Computed values

When the Mg(i) defect in ordered Hf0.5Zr0.5O2 (P21) (ordered alloy) is calculated with DD-RSH-CAM (remark: a further charge may be stable; a lower state may be missing; this method missed its lab check), the highest stable charge q is 2 e and the q_min (lowest stable charge state) is 0.00 e.

We ran r2SCAN+rVV10//rev-vdW-DF2 on adsorbed CH3C(O)CC(CH3)O on Al/Rh-terminated RhAl(110) (remark: the same calculation in rev-vdW-DF2 missed its lab check) and found that its formation energy relative to CH4(g), H2O(g) and H2(g) is 4.92 eV.

We ran r2SCAN on an O atom (bonded to 1 In and 2 Ga; 2.74 Å from the defect) at an O vacancy (charge 0; the missing O was bonded to 3 Ga; nearest metals Ga at 1.4 Å, Ga at 1.5 Å, Ga at 2.3 Å, Ga at 2.7 Å and Ga at 3.4 Å) in In-Ga-O in the amorphous phase (In:Ga at. ratio 1:5) (remark: such values missed their lab check; a learned potential made the glass; includes a lasting rearrangement of the glass) and found that its ¹⁷O quadrupole coupling C_Q (eQV_zz/h) is 5.35 MHz and its EFG tensor asymmetry is 0.46.

We ran PBEsol on the Ti-substituted Σ5 (310)[001] STGB (Al site) of CsCl-type RuAl (GB solute coverage = 1.18 atoms nm⁻²) (remark: not checked against measurements; the solute's site lies off the boundary plane) and found that its segregation energy at the most favorable site relative to the corresponding bulk RuAl site, negative if segregating is 0.11 eV.